Calculated properties

Calculations on a native Ga interstitial complexed with a B atom occupying a Ga lattice site (Ga<sub>i</sub>–B<sub>Ga</sub>) in wurtzite gallium nitride (charge 0, spin 1/2, about Cs symmetry, nucleus: N with 4 Ga at 1.91 to 1.98 Å, 2.66 Å from the atom with the most spin, mean of 2 alike) with r²SCAN on HSE06 geometries (remark: in a test radical the isotropic part was over 25% off the all-electron value) yield an isotropic ¹⁴N hyperfine coupling a of 3.90 MHz and an axial ¹⁴N hyperfine coupling b (A∥ = a + 2b) of 0.61 MHz.
Calculations on a C atom (in CH3Cl2Si; bonded to 3 H and Si) of reacted SiMeCl3 (split into CH3Cl2Si (on Hf and O) and Cl (on Hf)) on hydroxylated monoclinic HfO<sub>2</sub>(-111) surface (2.3 terminal OH/nm², 2.3 bridging OH/nm²) (coverage = 0.76/nm2) with HSE06 ΔSCF on r²SCAN+rVV10 geometries (remark: its lab check passed, but had no case like this; other products may be lower) yield a core-level C 1s binding energy (from the vacuum level of the adsorbate-free surface, calibrated to one measured line) of 289.57 eV.
With GGA-PBEsol, we obtain for a single Zn adatom on Rh(110) a distance to the nearest Rh atom (at the easiest hop's saddle) of 2.40 Å, a height above the clean surface's outermost atom (at the easiest hop's saddle) of 1.29 Å, a Bader charge (at the easiest hop's saddle) of 0.33 e and a magnitude of its Hirshfeld spin moment (at the easiest hop's saddle) of 0.00 μB.
With optB88-vdW//rev-vdW-DF2, we obtain for O-precovered Mo(321) (10.8 O per nm²) with adsorbed MoF<sub>6</sub> (lateral cell area: 1.11 nm²) (remark: the same calculation in rev-vdW-DF2 missed its lab check on clean surfaces; the layer rearranges into a higher form than its reference, and a lower one may exist; it may split as it lands) an adsorption energy (negative if bound) of -1.92 eV.
Calculations on a W atom occupying a Hf lattice site complexed with a Mg atom occupying a Hf lattice site (WHf–MgHf) in HZO (HfZrO<sub>4</sub>) (No. 7) (polar orthorhombic phase, Hf and Zr in alternate (001) planes, charge +1, spin 1/2, about C1 symmetry, nucleus: Zr with 7 O at 2.02 to 2.28 Å, 2.28 Å from the atom with the most spin) with PBEsol on HSE06 geometries yield a quadrupole coupling eQVzz/h of ⁹¹Zr of -29.3 MHz and a net spin on the atom (in its Voronoi cell) of -0.011 electrons.
With B2GP-PLYP-D3(BJ)//ωB97X-D3(BJ), we obtain for the gas-phase dissociative electron attachment e⁻ + Mg(EtCp)F → MgF + EtCp⁻ (remark: not checked against measurements) a thermochemical threshold energy at 0 K of 1.73 eV.
Calculations on an adsorbed Cl atom on the Si-terminated NiSi<sub>2</sub>(111) surface precovered with 7.8 H atoms/nm² (lateral cell area: 1.15 nm²) with r²SCAN+rVV10//rev-vdW-DF2 (remark: the same calculation in rev-vdW-DF2 missed its lab check on clean surfaces) yield an adsorption energy (negative if bound) of -3.16 eV and a change in adsorption energy from the clean surface (positive if weaker) of 0.52 eV.
With PBEsol ΔSCF on HSE06 geometries, we obtain for a C atom (bonded to 4 Si at 1.81 to 1.87 Å; 2.8 Å from the defect's centre; 1.5 Å into the 4H-SiC from the interface at the Si face (0001) of 4H-SiC) at interstitial H (charge -1; 0.7 Å into the amorphous SiO2 from the interface at the Si face (0001) of 4H-SiC) in a stack of nitrided SiO<sub>2</sub> on the (0001) and (000-1) faces of 4H-SiC (remark: atoms' shifts narrowly missed their lab check; one small model of the interface) a core-level C 1s binding-energy shift (relative to the same atom without the defect) of 0.32 eV, an initial-state part of the C 1s shift (relative to the same atom without the defect) of 0.35 eV and a final-state (screening) part of the C 1s shift (relative to the same atom without the defect) of -0.03 eV.
Calculations on germanium impurity atoms dissolved in hexagonal tantalum nitride (TaN) (No. 189) (chemical potentials bounded by the elemental phases or spontaneous vacancy formation, competing compounds not considered) with PBEsol on r²SCAN geometries (remark: not checked against measurements; may not be converged with the cell's size; this route is in doubt) yield an equilibrium activation energy of diffusion as an interstitial, from its most stable site (Ta-rich) of 7.96 eV and an equilibrium activation energy of diffusion as an interstitial, from its most stable site (N-rich) of 10.65 eV.
Calculations on the band of the symmetric C-H stretch of CH3 bonded to Si (3 modes per cell) at the reacting site after the step SiMe3(NMe2) → SiMe3* + NMe2* on adsorbate-free α-quartz SiO<sub>2</sub>(0001) closed by ≡Si-O-Si≡ bridges (A<sub>cell</sub> = 1.4 nm²) with r²SCAN+rVV10 (remark: not checked against measurements; the product may have lower forms) yield an infrared intensity (per cell, field normal to the surface) of 11 km/mol.
With RPBE//r²SCAN+rVV10, we obtain for the etch step (*Ge)GeCl3 + *Ge-Cl → *Ge + *Ge + GeCl4(g) (GeCl4 leaving, with a neighbour's Cl; once the site has reacted with 2 Cl2) on Si0.5Ge0.5(100)-(2×1), with one Cl on each dimer atom (at a site where one Ge atom starts bonded to Cl at 2.17, Cl at 2.17, Cl at 2.18, Ge at 2.57 Å, 1.22 nm² cell) (remark: r2SCAN+rVV10 missed its lab check on desorption; includes the strain of a crowded layer; one random arrangement of the alloy) a reaction energy (to the separated products) of -2.66 eV and a desorption energy of the gaseous product of -0.16 eV.
Calculations on a Ge dangling bond (backed by two Ge and one O) near the interface of Al2O3 on Ge(001) (0.9 Å into the Ge from interface 1, the upper (001) face of Ge against Al2O3, total charge -1, reaction: Ge-H + H in a bond of the channel → bare Ge + H2) with HISS + transition-state theory with a kT/h prefactor (remark: one path at one site in one model; not checked against measurements) yield a log10 of the zero-point-corrected reverse rate per second (at 125 °C) of -8.0 and a log10 of the zero-point-corrected reverse rate per second (at 400 °C) of 0.8.
With a mean-field microkinetic model on RPBE//rev-vdW-DF2 (worse than guessing on published processes), we obtain for thermal atomic layer deposition of Ni on Ni(111) from NiCl<sub>2</sub> and HCOOH, with NiCl<sub>2</sub> dosed first (doses: 10 Pa for 2 s then 100 Pa for 10 s, with 5 s purges) (remark: this model missed its lab check; growth may be false or begin too cold, as the functionals may put it too far downhill; self-limited growth) a net Ni growth per cycle (300 °C) of 0.56 atoms/nm².
Calculations on a H interstitial complexed with a Na atom occupying a Mg lattice site (H<sub>i</sub>–Na<sub>Mg</sub>) in B1 magnesium oxide (charge -1, spin 1/2, about C3v symmetry, nucleus: Mg with 6 O at 2.05 to 2.11 Å, 3.55 Å from the atom with the most spin, mean of 3 alike) with DD-PBE0 on HSE06 geometries (remark: this charge is never the stable one; the isotropic part lacks core polarization) yield an isotropic ²⁵Mg hyperfine coupling a of -0.42 MHz and an axial ²⁵Mg hyperfine coupling b (A∥ = a + 2b) of -0.13 MHz.
Calculations on Be on Si's site next to Mg on Si's site in 4H-SiC (P63mc) (4H polytype, charge -1, spin 1/2, on the hexagonal site of Si and the hexagonal site of Si, about C1 symmetry, nucleus: C with 4 Si at 1.88 to 1.91 Å, 2.89 Å from the atom with the most spin) with HSE (remark: may be spin-contaminated) yield an isotropic ¹³C hyperfine coupling a of 14.0 MHz, an axial ¹³C hyperfine coupling b (A∥ = a + 2b) of 9.62 MHz, a net spin on the atom (in its Voronoi cell) of 0.082 electrons, a net s spin on the atom (in its PAW sphere) of 0.004 electrons and a net p spin on the atom (in its PAW sphere) of 0.050 electrons.
Calculations on the conversion of RuF5* + Al* to RuF4* + AlF* over RuAl(110) with a mixed Al–Ru termination with r²SCAN+rVV10//rev-vdW-DF2 (remark: this method puts whole depositions too far uphill; the energy of spin polarization is rev-vdW-DF2's; the slab's lower magnetic state isn't used) yield a reaction energy (each species adsorbed separately) of -2.10 eV.